Calculations on LuNaO₈Si₂Sr₂ in P2₁/c with DFT-r2SCAN yield a mass per unit volume of 4.95 g/cm^3 and a cohesive energy Ec of 6.18 eV per atom.

With DFT-r2SCAN, we obtain for Ga₁₀Nd₃Ni in Pmmm a mass per unit volume of 7.21 g/cm^3, a decomposition energy (negative if stable) of -19 meV per atom and a N(EF) of 0.24 per eV per atom.